[MS0] monoclinic RaAs3 (C2/m), Cs replacing Ra, sublattice concentration 1/8: D(E) averaged from about 0.4 eV below to about 0.4 eV above E_F = 0.121 states/eV per atom
[optB88-vdW] orthorhombic Ba3Sr (Cmcm), neutral missing Ba atom (next to 4 Ba and 4 Sr), cell size N_atoms = 32: D(E) averaged from about 0.4 eV below to about 0.4 eV above E_F = 1.475 states/eV per atom
[DFT-PBEsol] Au2AgTe4 (C2/c), neutral N interstitial, 28-atom cell: D(E) averaged from about 0.4 eV below to about 0.4 eV above E_F = 0.394 states/eV per atom
[DFT-PBEsol] triclinic Y5Ir2 (P-1): D(E) averaged from about 0.4 eV below to about 0.4 eV above E_F = 0.993 states/eV per atom
[HISS] Ti8C4N3O (R-3m): D(E) averaged from about 0.4 eV below to about 0.4 eV above E_F = 0.238 states/eV per atom
[DFT (LDA)] hexagonal Y2NiGe3 (P6/mmm): D(E) averaged from about 0.4 eV below to about 0.4 eV above E_F = 0.385 states/eV per atom
[hybrid DFT (HSE06)] rhombohedral Sc4RhPd2Ga (R-3m): D(E) averaged from about 0.4 eV below to about 0.4 eV above E_F = 0.422 states/eV per atom
[DFT-PBEsol] trigonal Ta2W4CN5 (P3m1), neutral missing N atom (site 5 of 5), cell size N_atoms = 48: D(E) averaged from about 0.4 eV below to about 0.4 eV above E_F = 0.380 states/eV per atom
[DFT-PBEsol] tetragonal Fe6Co3PtNi2 (P4/mmm), Zn replacing Fe (site 2 of 3), Zn doping level: 8.33%: D(E) averaged from about 0.4 eV below to about 0.4 eV above E_F = 0.951 states/eV per atom, near-E_F spin polarization = -55.93 %, total spin moment m_s of the cell = 42.33 μB, largest local magnetic moment (spin contribution) = 2.816 μB
[DFT (r2SCAN)] Fe2Rh6B (Fm-3m): D(E) averaged from about 0.4 eV below to about 0.4 eV above E_F = 0.663 states/eV per atom, near-E_F spin polarization = 16.40 %, largest local magnetic moment (spin contribution) = 3.575 μB
[DFT-PBEsol] hexagonal LaFe2Ga9 (P6/mmm): D(E) averaged from about 0.4 eV below to about 0.4 eV above E_F = 0.479 states/eV per atom
[DFT-PBEsol] cubic MoCr4Ir (F-43m): D(E) averaged from about 0.4 eV below to about 0.4 eV above E_F = 0.979 states/eV per atom